{"compound": "F6 K1 Rb2 Rh1", "space_group": "Fm-3m", "system": "point defect Tl_K, substituted fraction x = 1/4", "method": "HSE06", "cell parameter a [Å]": 9.034, "mean dopant–neighbour distance over the 6 closest atoms [Å]": 2.552, "ΔV_atom/V_atom [%]": 2.112}
{"compound": "C15 TaV2", "space_group": "Fd-3m", "measured": "a = 7.16 Å (MgCu2 type, neutron diffraction)", "method": "r2SCAN", "cell parameter a [Å]": 7.101, "ρ_calc [g/cc]": 10.49, "avg. NN distance rNN [Å]": 2.655, "average distance d_avg from V to the 6 nearest atoms [Å]": 2.510}